{"compound": "intermetallic ZrCo4Ga3", "space_group": "P4/mmm", "method": "r²SCAN", "bulk modulus B0 [GPa]": 160}
{"compound": "NaAg7Cr8Zr8S32", "space_group": "Fmm2", "method": "r²SCAN", "calculated Eg [eV]": 0.95}
{"compound": "GaTi8Nb8Sb7O48", "space_group": "P1", "method": "r2SCANh", "E_form [eV atom⁻¹]": -2.65}
{"compound": "intermetallic Ho8NiCu8Pb7", "space_group": "Cm", "system": "spin polarisation off", "method": "r²SCAN", "remark": "4f levels left out", "calculated Eg [eV]": 0.00}
{"compound": "intermetallic BaInPb", "space_group": "P63/mmc", "method": "r2SCAN+rVV10", "density ρ [g cm⁻³]": 7.26, "E_hull (compound itself excluded from the hull) [meV per atom]": -14, "atomisation energy per atom [eV atom⁻¹]": 3.33, "DOS(EF) [per eV per atom]": 0.10}
{"compound": "mercury beryllium telluride (Hg3BeTe4)", "space_group": "P-43m", "method": "r2SCAN+rVV10", "shear modulus [GPa]": 17, "Young's modulus [GPa]": 46}
{"compound": "intermetallic MgCu5Ga7", "space_group": "Imm2", "method": "r²SCAN", "calculated Eg [eV]": 0.00}
{"compound": "Ho3TaO7", "space_group": "C2221", "method": "HSE", "remark": "without spin-orbit coupling", "minimum vertical separation between the two lowest conduction bands near the CBM (HSE06, up to 5 eV) [eV]": 0.17}
{"compound": "BiTiNbO6", "space_group": "Pna21", "system": "(001) surface", "method": "r²SCAN", "surface energy γ [J m-2]": 0.74}
{"compound": "tantalum tetratelluride", "space_group": "P4/ncc", "system": "F_i", "method": "r2SCAN+rVV10", "F binding energy (one added atom) [eV]": 2.02, "volume change on inserting one F atom [Å³]": -8.3, "difference in total cell magnetic moment (with minus without one interstitial F atom) [μ_B]": 0.00}
{"compound": "Ruddlesden-Popper distrontium titanate(001) surface", "method": "r²SCAN", "electron affinity Eea calculated with a semilocal XC functional [eV]": 1.65, "semi-local DFT ionization potential (IP) [eV]": 4.08}
{"compound": "Li2ZrS3", "space_group": "C2/m", "system": "(001) surface, against: Si", "method": "band alignment (HSE06, as a correction to r2SCAN+rVV10)", "remark": "about 1.3 eV more on a face of like energy", "hole barrier height from Si (HSE06) [eV]": -0.61}